We ran HSE06 on TiIrCuAl6 [P4mm] (remark: doubtful: it includes the strain energy of another functional's geometry) and found that its ΔH_f is -0.3 eV/atom.

We ran r2SCAN on InGa3P2Sb2 [Pm] (-4.5% uniaxial strain along [100]) and found that its d_max from P to its first coordination shell is 2.512 angstrom and its mean ε_trans is 0.813 %.

We ran r2SCAN on ordered In0.5Ga0.5S [P21/m, #11] (+2.4% biaxial strain in the (010) plane) and found that its wavenumber of the lowest-lying optical phonon at the Brillouin zone centre (negative if imaginary) is 35.90 cm⁻¹.

When BeZnSi2P4 [I-4, #82] is calculated with PBEsol, the second-order elastic constant C13 is 66.60 GPa, the second-order elastic constant C33 is 156.6 GPa, the second-order elastic constant C44 is 78.06 GPa, the ν_H is 0.232, the polycrystalline P-wave velocity is 7.699 km s⁻¹ and the aggregate shear-wave velocity V_S is 4.546 km s⁻¹.

We ran PET-OMAD-S (machine-learned potential) on LaPtSi2 [R-3m] and found that its modulus of rigidity (Hill average) is 55.12 GPa, its E_VRH is 142.2 GPa, its second-order elastic constant C11 is 226.4 GPa, its second-order elastic constant C12 is 97.07 GPa, its second-order elastic constant C13 is 63.81 GPa and its second-order elastic constant C33 is 147.2 GPa.

We ran PBEsol on TaZrCN [R3m, #160] and found that its e-ph resistivity at 300 K (I ∥ ab) is 14.11 uOhm cm, its phonon-limited resistivity along the c axis at 300 K is 21.49 uOhm cm, its total EPC strength λ is 0.602 and its electron mean free path at 300 K is 5.883 nm.

When AuGeSb [P3m1, #156] (on the lattice of AuGeAs) is calculated with r2SCAN, the wavenumber of the lowest-lying optical phonon at the Brillouin zone centre (negative if imaginary) is 131.1 cm⁻¹.

We ran N12 on HfWSn [I4/mmm, #139] and found that its mean atomic volume is 20 Å^3/atom.